| formula | case | functional | remark | result |
|---|---|---|---|---|
| bare Ru(0001) surface | reaction Hf(NO3)4 → HfN4O12* (with its ring open) at a full inhibitor layer of aniline (bound by aniline → C6H6N* + ½ H2; 1.9 per nm²), less one molecule per cell,, surface cell area 1.57 nm² | r²SCAN+rVV10 | not checked against measurements; other bonds change too | reaction energy from the separated reactants to the adsorbed products -7.53 eV |
| amorphous SiO2 with 4.1 OH per nm² | reaction [C2H3O2]* + Ru(cymene)(chd) → [C2H3O2]Ru(cymene)* + chd (Ru(cymene)(chd) = (1,3-cyclohexadiene)(p-cymene)ruthenium) at a full inhibitor layer of acetic acid (bound by AcOH + OH* → C2H3O2* + H2O; 3.4 per nm²), less one molecule per cell,, 1.45 nm² cell | r²SCAN+rVV10 | not checked against measurements; one patch of a glass that a learned potential made; the slab has a lower form | reaction energy between isolated reactants and isolated products 1.56 eV |
| amorphous organosilica (SiCOH) with a quarter of its siloxane linkages replaced by Si-CH$_{2}$-Si (represented by Si$_{32}$C$_{16}$O$_{48}$H$_{32}$) | reaction Si-O + H2 → Si-H + H-O of one molecule with one Si-O bond, minimum from a search over such bonds | r²SCAN on r²SCAN+rVV10 geometries | the same calculation in r2SCAN+rVV10 missed its lab check on reaction energies; the glass is a bond-switching model | energy of reaction from the separated gas molecule and glass, negative when energetically favored 0.90 eV |
| the reaction CH2C(O)CC(CH)O* + O* → CH2C(O)CC(C)O* + OH* on Mo(110) | - | optB88-vdW//rev-vdW-DF2 | not checked against measurements | energy of reaction with all species adsorbed separately 0.76 eV |
| a-SiCN:H (21 at.% H, Si$_{46}$N$_{32}$C$_{26}$H$_{28}$) | reaction Si-N + H2O → Si-OH + H-N of one molecule with one Si-N bond, 3-bond average, typical sites | r²SCAN+rVV10 | this method missed its lab check on reaction energies; the glass is a bond-switching model; this glass's gap and easiest reactions may be those of defects; many such bonds gave no path; at some sites the attacked bond doesn't fully break | energy of reaction from the separated gas molecule and glass, negative when energetically favored 0.95 eV |
| dissociation step *CH$_{2}$NH$_{2}$ → *CH$_{2}$ + *NH$_{2}$ on the (111) facet of NiSi terminated by both Ni and Si | - | RPBE//rev-vdW-DF2 | not checked against measurements | energy of reaction with all species adsorbed separately -0.68 eV |
| the reaction Al(N(CH3)2)3* + TiBr4* → Al(N(CH3)2)3Br* + TiBr3* on Al-terminated Al3Ti(110) | - | optB88-vdW//rev-vdW-DF2 | this method puts whole depositions too far uphill; the program warned about an electronic state | energy of reaction with all species adsorbed separately 0.37 eV |
| dissociation of adsorbed CFCO into adsorbed CCO and F on Cu(111) | - | optB88-vdW//rev-vdW-DF2 | not checked against measurements | energy of reaction with all species adsorbed separately -1.60 eV |
| reaction SiClN(CH3)2* → SiN(CH3)2* + Cl* on Si-terminated ZrSi2(021) (axes c < a < b) | - | r²SCAN+rVV10//rev-vdW-DF2 | not checked against measurements | energy of reaction with all species adsorbed separately -0.86 eV |
| the reaction CH3NC* → CH3N* + C* on Al-terminated γ-TiAl(110) | - | rev-vdW-DF2 | not checked against measurements | energy of reaction with all species adsorbed separately -0.69 eV |
| reaction Si3H8* → SiH3SiH2* + SiH3* on Si-terminated C54-TiSi2(111) precovered with 8.8 Br per nm² | supercell area of 1.36 nm² | optB88-vdW//rev-vdW-DF2 | not checked against measurements; the surface itself rearranges; the layer rearranges into a lower form than its reference; it may split as it lands; the layer rearranges into a higher form than its reference, and a lower one may exist; an adsorbed state may be short-lived; the layer has a lower arrangement that the search missed; the search may have missed a lower arrangement of the layer; may include a further rebuilding of the surface; the layer is metastable | energy of reaction with all species adsorbed separately 1.07 eV |
| amorphous Al2O3 with 7.2 OH per nm² | reaction O-H* + MoCl5 → O-MoCl4* + HCl at a full inhibitor layer of pivalic acid (bound by tBuCOOH + OH* → C5H9O2* + H2O; 3.6 per nm²), less one molecule per cell,, 1.11 nm² cell | optB88-vdW//r²SCAN+rVV10 | not checked against measurements; one patch of a glass that a learned potential made; the slab has a lower form | reaction energy between isolated reactants and isolated products 0.06 eV |
| reaction W((CH3)3CN)2* → W(CH3C(CH2)(CH3)N)((CH3)3CN)* + H* on W(110) | - | RPBE//rev-vdW-DF2 | this method puts whole depositions too far uphill; a ligand is bound by another atom than usual | energy of reaction with all species adsorbed separately 0.06 eV |
| otherwise adsorbate-free Si$_{0.75}$Ge$_{0.25}$(001)-2×1 | reaction H* + H* → H2(g) (recombinative desorption) at the two atoms of one dimer (Si-H and Si-H), 2.41 nm² supercell | RPBE//r²SCAN+rVV10 | not checked against measurements; one random arrangement of the alloy | energy change of reaction, final state = separated products 1.61 eV; E$_{rxn}$, adsorbed final state, no desorption 1.63 eV; E$_{des}$ of the gaseous product -0.02 eV |
| the reaction Ni(dmap)* → Ni(CH3N(CH3)CH2C(CH3)O)* + H* on Si-terminated NiSi2(111) | dmap: 1-dimethylamino-2-propoxide | optB88-vdW//rev-vdW-DF2 | this method puts whole depositions too far uphill | energy of reaction with all species adsorbed separately 0.63 eV |
| amorphous SiN:H containing 20 at.% hydrogen (modeled as Si$_{44}$N$_{62}$H$_{26}$) | reaction Si-N + CH3OH → Si-OCH3 + H-N of one molecule with one Si-N bond, one representative bond of length 1.76 Å between the attacked Si (bound to 4 N) and the departing N (bound to 1 H and 2 Si, at 103° and 121° to the bond) | PBE0-D3(BJ) on r²SCAN+rVV10 geometries | the same calculation in r2SCAN+rVV10 missed its lab check on reaction energies; the glass is a bond-switching model; the attacked bond doesn't fully break | energy of reaction from the separated gas molecule and glass, negative when energetically favored 1.73 eV |
| the reaction SiBrI2* → SiBrI* + I* on Si-terminated tetragonal MoSi2(112) | - | optB88-vdW//rev-vdW-DF2 | not checked against measurements | energy of reaction with all species adsorbed separately -0.40 eV |
| H-terminated Si(001)-(2×1) with a single C atom as the dimer partner of the first atom | reaction H* + H* → H2(g) (recombinative desorption) at neighbouring atoms of two dimers in one row (Si-H and Si-H), 2.36 nm² supercell | HSE06-D3(BJ)//r²SCAN+rVV10 | not checked against measurements | energy change of reaction, final state = separated products 2.43 eV; E$_{rxn}$, adsorbed final state, no desorption 2.35 eV; E$_{des}$ of the gaseous product 0.07 eV |
| dissociation of adsorbed WOI into WO* and I* on Si-terminated t-WSi$_{2}$(112) (tetragonal) | - | r²SCAN+rVV10//rev-vdW-DF2 | this method puts whole depositions too far uphill | energy of reaction with all species adsorbed separately 0.28 eV |
| amorphous organosilicate dielectric (SiCOH) averaging 0.33 methyl groups per silicon atom (simulated as Si$_{30}$C$_{10}$O$_{55}$H$_{30}$) | reaction Si-CH3 + HF → Si-F + CH4 of one molecule with one Si-CH3 bond, one typical bond, r = 1.83 Å, θ(Si–C–X) = 110°/111°/112°, nearest neighbors of attacked Si: 3 O and 1 C, of leaving C: 3 H and 1 Si | r²SCAN+rVV10 | this method missed its lab check on reaction energies; the glass is a bond-switching model | energy of reaction (referenced to the free gas and pristine glass, with the byproduct desorbed to the gas phase, negative when favorable) -1.54 eV |
| glassy LaAlO$_{3}$ | reaction La-O + H2O → La-OH + H-O of one molecule with one La-O bond, one representative site: d(La–O) = 2.5 Å, attacked La neighbors 8 O, leaving O neighbors 1 Al + 3 La, ∠La–O–X = 92°, 98°, 104° from this bond | PBE0-D3(BJ) on r²SCAN+rVV10 geometries | the same calculation in r2SCAN+rVV10 missed its lab check on reaction energies; a learned potential made the glass; other bonds change too; the search is unsure in glasses with a metal; the attacked bond doesn't fully break | energy of reaction from the separated gas molecule and glass, negative when energetically favored -0.25 eV |
| amidinate ligand loss (Al(Me-amd)Cl* → AlCl* + Me-amd*) on the Al/Co termination of CoAl(110) | Me-amd: N,N'-dimethylacetamidinate | optB88-vdW//rev-vdW-DF2 | this method puts whole depositions too far uphill | energy of reaction with all species adsorbed separately 0.05 eV |
| 6-fold site of α-AlF$_{3}$(01-12) | ligand transfer F* + BCl3 → Cl* + BFCl2, which hands Cl to a top Al atom (originally bonded to 6 F; already with 2 Cl in place of as many F), 1.92 nm² supercell | HSE06-D3(BJ)//r²SCAN+rVV10 | not checked against measurements; the product has a lower form | ΔE (separated reactants → separated products) 2.01 eV; desorption energy (E$_{des}$) of the gas-phase product 0.48 eV |
| Langmuir–Hinshelwood step SiN(CH$_{3}$)$_{2}$(a) + H(a) → HN(CH$_{3}$)$_{2}$(a) + Si(a) on the Si-terminated (011) face of PtSi (cell edges ordered b < a < c) | - | optB88-vdW//rev-vdW-DF2 | not checked against measurements | energy of reaction with all species adsorbed separately 0.39 eV |